Computed values

barium lutetium silver selenide BaLuAgSe₃ (space group Cmcm, orthorhombic)
functional: r2SCAN+rVV10
average volume of silver atoms by Bader partitioning: 19.7 Å^3
average volume of barium atoms by Bader partitioning: 26.6 Å^3
average volume of lutetium atoms by Bader partitioning: 14.7 Å^3
average volume of selenium atoms by Bader partitioning: 31.7 Å^3

Ag₂AlSbTe₄ (space group I4̄, tetragonal)
functional: r2SCAN+rVV10
average volume of silver atoms by Bader partitioning: 25.7 Å^3
average volume of aluminum atoms by Bader partitioning: 8.8 Å^3
average volume of antimony atoms by Bader partitioning: 33.2 Å^3
average volume of tellurium atoms by Bader partitioning: 43.4 Å^3

Sc-Mn-Ir compound Sc₃MnIr₄ (space group P4/mmm, tetragonal)
functional: r2SCAN
average volume of scandium atoms by Bader partitioning: 9.3 Å^3
average volume of manganese atoms by Bader partitioning: 10.1 Å^3
average volume of iridium atoms by Bader partitioning: 22.4 Å^3

Ta₂BS (space group P6₃/mmc, hexagonal)
functional: r2SCAN
average volume of tantalum atoms by Bader partitioning: 12.7 Å^3
average volume of boron atoms by Bader partitioning: 12.1 Å^3
average volume of sulfur atoms by Bader partitioning: 18.7 Å^3

calcium zinc silicide CaZn₃Si (space group Imma, orthorhombic)
functional: r2SCAN
average volume of calcium atoms by Bader partitioning: 14.0 Å^3
average volume of zinc atoms by Bader partitioning: 18.0 Å^3
average volume of silicon atoms by Bader partitioning: 22.8 Å^3

Bi(SO₄)(OH) (space group P2₁/c, monoclinic)
functional: r2SCAN
average volume of bismuth atoms by Bader partitioning: 16.9 Å^3
average volume of hydrogen atoms by Bader partitioning: 2.1 Å^3
average volume of sulfur atoms by Bader partitioning: 3.4 Å^3
average volume of oxygen atoms by Bader partitioning: 14.1 Å^3

sodium strontium manganese hydride NaSr₂MnH₆ (space group Fm3̄m, cubic)
functional: r2SCAN
average volume of sodium atoms by Bader partitioning: 8.1 Å^3
average volume of strontium atoms by Bader partitioning: 18.5 Å^3
average volume of manganese atoms by Bader partitioning: 12.6 Å^3
average volume of hydrogen atoms by Bader partitioning: 9.2 Å^3

Mg-Al compound Mg₅Al (space group P6̄2m, hexagonal)
functional: r2SCAN
average volume of magnesium atoms by Bader partitioning: 11.6 Å^3
average volume of aluminum atoms by Bader partitioning: 54.1 Å^3

Cu3NbSe2S2 (space group Cmm2)
functional: r2SCAN
average volume of copper atoms by Bader partitioning: 14.6 Å^3
average volume of niobium atoms by Bader partitioning: 13.3 Å^3
average volume of selenium atoms by Bader partitioning: 30.8 Å^3
average volume of sulfur atoms by Bader partitioning: 27.2 Å^3

Ta-Mo compound Ta₅Mo₃ (space group P2/m, monoclinic)
functional: r2SCAN
average volume of tantalum atoms by Bader partitioning: 16.5 Å^3
average volume of molybdenum atoms by Bader partitioning: 17.9 Å^3

yttrium iridium aluminum silicide Y₃IrAl₃Si₂ (space group P6̄2m, hexagonal)
functional: r2SCAN
average volume of yttrium atoms by Bader partitioning: 15.3 Å^3
average volume of iridium atoms by Bader partitioning: 37.6 Å^3
average volume of aluminum atoms by Bader partitioning: 10.0 Å^3
average volume of silicon atoms by Bader partitioning: 30.1 Å^3

lead cadmium indium iodide PbCdIn₂I₆ (space group R3, rhombohedral)
functional: r2SCAN+rVV10
average volume of lead atoms by Bader partitioning: 26.5 Å^3
average volume of cadmium atoms by Bader partitioning: 18.8 Å^3
average volume of indium atoms by Bader partitioning: 34.7 Å^3
average volume of iodine atoms by Bader partitioning: 49.8 Å^3